crystal & system & functional & remark & quadrupole coupling C_Q of ¹⁷O [MHz] \\
\hline
a-InGaZnO4 (low density, 5.24 g/cc) & O atom (bonded to 1 In, 1 Ga and 1 Zn; 3.35 Å from the defect) at interstitial H (charge -1; as H on metal; nearest metals Zn at 1.7 Å, Zn at 1.8 Å, Zn at 2.9 Å, In at 3.0 Å and Ga at 3.6 Å) & HSE06 on r2SCAN geometries & such values missed their lab check; a learned potential made the glass; usually not the lowest form at this charge; includes a lasting rearrangement of the glass & 5.21 \\